Computed values

A surface Si atom (bonded to 3 N, and to F of the adsorbate; 0.2 Å below the adsorbate-free surface's top heavy atom; one of 2 alike) beside reacted F2 (split into 2 × F (on Si)) on beta-Si₃N₄ (0001) (clean surface) (at a coverage of 0.67/nm²) was studied in r2SCAN ΔSCF on r2SCAN+rVV10 geometries (remark: its lab check passed, but had no case like this; the surface is metastable, as it has a lower form; other products may be lower), where its Si 2p3/2 binding energy (referenced to the vacuum level of the adsorbate-free surface, calibrated to one measured line) equals 106.89 eV, its Si 2p3/2 CLS relative to the substrate component equals 0.09 eV, its initial-state part of BE(Si 2p3/2) − BE(substrate Si 2p3/2) equals 0.27 eV and its ΔBE_final(Si 2p3/2) vs. substrate peak equals -0.18 eV.